First-principles data

Cu5InSi2Se8 (space group C2)
functional: r2SCANh
formation energy: -0.5 eV per atom

K2LaTh5O11N (space group P21/m)
functional: DFT-HSE06
formation energy: -3.3 eV per atom

C8H (space group P-3m1)
functional: r2SCAN+rVV10
formation energy: 0.0 eV per atom

RbY7Te20 (space group P-1)
functional: r2SCAN+rVV10
formation energy: -1.2 eV per atom

TiRh3Ga2 (space group Cmmm)
functional: DFT-PBEsol
formation energy: -0.8 eV per atom

Pd₂₅Ge₉ (space group P-3, no. 147)
functional: DFT-r2SCAN
formation energy: -0.4 eV per atom

PdPtAg (space group P-3m1, no. 164)
functional: DFT-r2SCAN
formation energy: 0.0 eV per atom

W2O5 (space group C2/c)
functional: r2SCAN+U
formation energy: -2.1 eV per atom
measured: W2O5 (phase not stated): formation enthalpy = -337.9 kcal/mol (298 K)

Ga₃SbO₆F₂ (space group P-31c, no. 163)
functional: rev-vdW-DF2
formation energy: -1.9 eV per atom

Be₂SiCN₄ (space group Pc, no. 7)
functional: DFT-HSE06
formation energy: -0.8 eV per atom

Zn₅SbO₇F (space group Imm2, no. 44)
functional: DFT-HSE06
formation energy: -1.6 eV per atom

Pr₂Ti₂O₅S₂ (space group I4/mmm, no. 139)
functional: DFT-r2SCAN
formation energy: -3.1 eV per atom

Ba₃Si₂Se₂ (space group P2₁/m, no. 11)
functional: DFT-r2SCAN
formation energy: -1.5 eV per atom

BaPd(TeO₃)₂ (space group C2/m, no. 12)
functional: r2SCANh
formation energy: -1.5 eV per atom

Li₄MgAs₂ (space group R-3m, no. 166)
functional: HSE06+D3
formation energy: -0.9 eV per atom

orthorhombic La₂Ti₂O₇ (space group Cmc2₁, no. 36)
functional: r2SCAN+U
formation energy: -3.7 eV per atom

Li₆WO₆ (space group R-3, no. 148)
functional: DFT-PBEsol
formation energy: -2.2 eV per atom

KSn₂I₄Br (space group I4/mcm, no. 140)
functional: DFT-r2SCAN
formation energy: -0.9 eV per atom

L-SbOF
functional: rev-vdW-DF2
formation energy: -1.8 eV per atom

Zr₅O₄N₄ (space group F-43m, no. 216)
functional: DFT-r2SCAN
formation energy: -2.5 eV per atom

Ca₃TeO₆ (space group Ia-3, no. 206)
functional: DFT-r2SCAN
formation energy: -2.5 eV per atom

NaLiNd₇Al₃O₁₆ (space group Cm, no. 8)
functional: DFT-r2SCAN
formation energy: -3.4 eV per atom

Gd₈RhTa₇O₃₀(O₂) (space group C2, no. 5)
functional: DFT-r2SCAN
formation energy: -3.3 eV per atom

ZrFeP (space group Pnma, no. 62)
functional: DFT-r2SCAN
formation energy: -1.0 eV per atom

In₇As₅Te₃ (space group Cc, no. 9)
functional: r2SCAN+rVV10
formation energy: -0.4 eV per atom

NaV₂O₅ (space group C2/m, no. 12)
functional: DFT-r2SCAN
formation energy: -2.6 eV per atom

SrTh₄(AsO₄)₆ (space group P1, no. 1)
functional: DFT-r2SCAN
formation energy: -2.5 eV per atom

MoFeP (space group Pnma, no. 62)
functional: DFT-r2SCAN
formation energy: -0.5 eV per atom

Lu₆V₅SiO₂₄ (space group I-4m2, no. 119)
functional: r2SCAN+U
formation energy: -3.2 eV per atom

InGaS₂ (space group P2₁/m, no. 11)
functional: DFT-r2SCAN
formation energy: -0.7 eV per atom

ZrTiCu₂GeSi (space group I4mm, no. 107)
functional: DFT-r2SCAN
formation energy: -0.6 eV per atom

SnGe9 (space group P-1)
functional: r2SCAN+rVV10
formation energy: 0.0 eV per atom